Simulation summary

Within ωB97M-V/SMD//B3LYP-D4 with no outer waters, aqueous [Cd(NO3)2(H2O)4] (pentagonal bipyramidal, singlet, ligand bound by 3 O; ligand, in any protonation state: nitrate) is found to have an intrinsic atomic orbital charge on Cd of 1.59 e, a mean intrinsic atomic orbital charge per NO3 ligand of -0.89 e, a mean intrinsic atomic orbital charge per water ligand of 0.05 e and an intrinsic atomic orbital charge on the most positive H of 0.433 e.
Within ωB97M-V/SMD//B3LYP-D4 with no outer waters, aqueous [Cd(C2H7NO)(H2O)4]²⁺ (octahedral, singlet, ligand bound by 1 alcohol OH and 1 amine N, protonated at coordinated alcohol O; ligand, in any protonation state: ethanolamine) is found to have an intrinsic atomic orbital charge on Cd of 1.57 e, an intrinsic atomic orbital charge on the ethanolamine ligand of 0.18 e, a mean intrinsic atomic orbital charge per water ligand of 0.06 e and an intrinsic atomic orbital charge on the most positive H of 0.434 e.
Within ωB97M-V/SMD//B3LYP-D4 with no outer waters, aqueous [Cd(NH2OH)(H2O)5]²⁺ (octahedral, singlet, ligand bound by 1 amine N, protonated at O on N; ligand, in any protonation state: hydroxylamine) is found to have an intrinsic atomic orbital charge on Cd of 1.58 e, an intrinsic atomic orbital charge on the NH2OH ligand of 0.13 e, a mean intrinsic atomic orbital charge per water ligand of 0.06 e and an intrinsic atomic orbital charge on the most positive H of 0.433 e.
the neutral complex [CdF2(H2O)4] in water (distorted octahedral coordination, spin singlet) was studied in ωB97M-V/SMD//B3LYP-D4 with no outer waters, where its intrinsic atomic orbital charge on Cd equals 1.60 e, its mean intrinsic atomic orbital charge per F ligand equals -0.87 e, its mean intrinsic atomic orbital charge per water ligand equals 0.03 e and its intrinsic atomic orbital charge on the most positive H equals 0.430 e.
Within ωB97M-V/SMD//B3LYP-D4 with no outer waters, the [Cd(C6H5N3)(H2O)5]²⁺ complex in water (octahedral, singlet, ligand bound by 1 ring N, protonated at ring N; ligand, in any protonation state: benzotriazole) is found to have an intrinsic atomic orbital charge on Cd of 1.59 e, an intrinsic atomic orbital charge on the benzotriazole ligand of 0.13 e, a mean intrinsic atomic orbital charge per water ligand of 0.06 e and an intrinsic atomic orbital charge on the most positive H of 0.433 e.
Within ωB97M-V/SMD//B3LYP-D4 with no outer waters, aqueous-phase [Cd(H3SiO4)(H2O)5]+ (octahedral, singlet, ligand bound by 1 O, protonated at O ×3; ligand, in any protonation state: silicate) is found to have an intrinsic atomic orbital charge on Cd of 1.59 e, an intrinsic atomic orbital charge on the H3SiO4 ligand of -0.77 e, a mean intrinsic atomic orbital charge per water ligand of 0.04 e and an intrinsic atomic orbital charge on the most positive H of 0.431 e.